First-principles data

With r2SCAN+D3(BJ), we obtain for LiCdI3 [C2/m] (+0.8% uniaxial strain along [100]) a V/N of 37.0 Å^3/atom. Calculations on Pt3O8 [R-3] with vdW-DF2 yield a DOS within ~0.4 eV of E_F of 0.636 states/eV per atom. With hybrid DFT (HSE06), we obtain for La2Cu4P3 [I-4m2] a DOS within ~0.2 eV of E_F of 0.334 states/eV per atom. With DFT (r2SCAN), we obtain for Ti2FeCu [P4/mmm, no. 123] a DOS within ~0.2 eV of E_F of 0.876 states/eV per atom, a ⟨v_F⟩ of 2.670 10⁵ m/s, a Voigt–Reuss–Hill shear modulus of 60.60 GPa, a Hill Young's modulus E_H of 162.6 GPa, a C11 of 269.2 GPa and a C12 of 117.9 GPa. Calculations on W2Mo2NbCrC6 [Cm, no. 8] (-1.2% (001) biaxial strain) with hybrid DFT (HSE06) yield a V/N of 9.9 Å^3/atom. With hybrid DFT (HSE06), we obtain for NaBaHgBi [F-43m] a theoretical band gap E_g of 1.07 eV. With WC, we obtain for W2PdPtNi2 [P4mm, no. 99] (remark: doubtful: it includes the strain energy of another functional's geometry) a formation energy of -0.04 eV atom⁻¹. Calculations on Pt3Ni2 [P-1, no. 2] (spin polarization neglected) with HSE12 yield a DOS within ~0.2 eV of E_F of 0.640 states/eV per atom.